First-principles data

Q: What does ωB97M-V/SMD//B3LYP-D4 give for the aqueous oxidation of the Si-H bond of Si(OH)-H on an edge of a ten-atom cage cut from silicon and capped with H, as on a (100) face (a cluster model of silicon) by peracetic acid with HF (multi-step oxidation pathway, 3 extra explicit waters, 1 mol L⁻¹ pre-associated etchant) (remark: this method missed its lab check)?
A: The electronic energy of the reactant complex relative to the separated reactants is -44.0 kJ/mol, the electronic energy of the first transition state relative to the separated reactants (Si-O forms and 2 H transfers) is -4.3 kJ/mol, the electronic energy of the intermediate relative to the separated reactants (adduct) is -31.6 kJ/mol, the electronic energy of the second transition state relative to the separated reactants (H-O forms, Si-H breaks, O-O breaks and 4 H transfers) is 37.5 kJ/mol and the electronic energy of the product complex relative to the separated reactants is -505.9 kJ/mol.

Q: What does ωB97M-V/SMD//B3LYP-D4 give for Si-O bond breaking by acid hydrolysis (H3O⁺, aqueous) in the Si(OH)3-OSi(OH)2F cluster model of SiO2 (3 additional explicit H₂O, etchant at 1 mol L⁻¹, associative reaction path) (remark: this method missed its lab check; probably too high, as the hydronium must stay beside the bond)?
A: The electronic energy of the reactant complex relative to the separated reactants is -54.6 kJ/mol, the electronic energy of the first transition state relative to the separated reactants (Si-O forms and H transfer) is -6.0 kJ/mol, the electronic energy of the first intermediate relative to the separated reactants (adduct) is -22.6 kJ/mol, the electronic energy of the second transition state relative to the separated reactants (2 H transfers) is 17.9 kJ/mol, the electronic energy of the second intermediate relative to the separated reactants (adduct) is 14.7 kJ/mol and the electronic energy of the product complex relative to the separated reactants is -31.9 kJ/mol.